Simulation summary

According to r2SCAN+rVV10 and r2SCAN, strontium magnesium antimonide (Sr2MgSb2) in Cmc2_1 has a maximum TSM electromechanical coupling k² of 10.8 %, a maximum effective transverse piezoelectric coefficient e_31,f of 0.76 C/m2 and a (e_31,f²/ε)_max of 4.2 GPa.
According to r2SCAN, ZnGa2Se2S2 in C2 has a maximum TSM electromechanical coupling k² of 0.4 %, a maximum effective transverse piezoelectric coefficient e_31,f of 0.11 C/m2 and a (e_31,f²/ε)_max of 0.15 GPa.